First-principles data

At the HSE06 level, MgHgSe2 (space group Cm) shows a density ρ of 5.702 g/cc and an average nearest-neighbor distance of 2.604 Å. At the r2SCAN+D3(BJ) level, trigonal VW3S3Se5 (space group P3m1, no. 156) shows a density ρ of 7.795 g/cc, an average nearest-neighbor distance of 2.469 Å, a unit-cell parameter a of 3.256 Å, a unit-cell parameter c of 25.36 Å and a mean bond length between the V site and its 6 nearest neighbours of 2.378 Å. At the HSE06 level, monoclinic ZnMgSe2 (space group Cm, no. 8) (Cm site ordering) shows a density ρ of 4.163 g/cc, an average nearest-neighbor distance of 2.497 Å, a unit-cell parameter a of 13.43 Å, a lattice constant b of 8.238 Å, a unit-cell parameter c of 9.800 Å and a β angle of the conventional unit cell of 133.2 °. According to PBEsol, wurtzite CdS (space group P63mc) (started as wurtzite) has a density ρ of 4.833 g/cc, an average nearest-neighbor distance of 2.525 Å, a unit-cell parameter a of 4.130 Å, a unit-cell parameter c of 6.722 Å and a shortest Cd nearest-neighbor distance of 2.525 Å. Experiment gives it a density of 4.82 g/cm³ (hexagonal, 298 K) and a = 4.137 Å (wurtzite, 300 K). At the PBEsol level, trigonal PbMnMgF6 (space group P312, no. 149) shows a density ρ of 5.068 g/cc, an average nearest-neighbor distance of 2.060 Å, a unit-cell parameter a of 5.422 Å, a unit-cell parameter c of 5.154 Å and a mean bond length between the Mg site and its 6 nearest neighbours of 1.996 Å. At the r2SCAN+D3(BJ) level, hexagonal TaMoS4 (space group P-6m2, no. 187) shows a density ρ of 6.007 g/cc, an average nearest-neighbor distance of 2.434 Å, a unit-cell parameter a of 3.248 Å, a unit-cell parameter c of 12.26 Å and a mean bond length between the Mo site and its 6 nearest neighbours of 2.418 Å. According to r²SCAN, monoclinic YInCu2Te4 (space group P2/m, no. 10) has a density ρ of 6.195 g/cc, an average nearest-neighbor distance of 2.684 Å, a unit-cell parameter a of 7.088 Å, a lattice constant b of 4.312 Å, a unit-cell parameter c of 7.409 Å and a β angle of the conventional unit cell of 95.32 °. According to HSE06, orthorhombic HHgOF (space group Pmn2_1, no. 31) has a density ρ of 7.807 g/cc, an average nearest-neighbor distance of 1.483 Å, a unit-cell parameter a of 3.617 Å, a lattice constant b of 5.706 Å, a unit-cell parameter c of 4.876 Å and a mean bond length between the Hg site and its 6 nearest neighbours of 2.375 Å. According to r²SCAN, A15 Zr3Au (space group Pm-3n, no. 223) (under biaxial strain of -2% in the (110) plane) has a density ρ of 9.544 g/cc, an average nearest-neighbor distance of 2.806 Å, a shortest Au–neighbor distance in the first coordination shell of 3.016 Å, a longest Au bond length in the first coordination shell of 3.143 Å and an ε⊥ (normal to the (110) plane) of 1.932 %. According to PBEsol, rhombohedral NaInSe2 (space group R-3m, no. 166) has a density ρ of 5.153 g/cc, an average nearest-neighbor distance of 2.824 Å, a unit-cell parameter a of 3.973 Å, a unit-cell parameter c of 20.91 Å and a mean bond length between the Se site and its 6 nearest neighbours of 2.885 Å. When NaInSe2 (R-3m) is measured, a = 3.972, c = 20.89 Å (CsCl2I type). At the r²SCAN level, orthorhombic Ca2AgSbS4 (space group Imma, no. 74) (Imma-ordered, unlike-pair fraction 62%) shows a density ρ of 4.121 g/cc, an average nearest-neighbor distance of 2.791 Å, a unit-cell parameter a of 8.012 Å, a lattice constant b of 11.20 Å and a unit-cell parameter c of 7.872 Å. According to PBEsol, tetragonal Hf2CoIn (space group P4/mmm, no. 123) (collinear AFM, moments changing sign from one (110) plane to the next) has a density ρ of 12.19 g/cc and an average nearest-neighbor distance of 2.767 Å.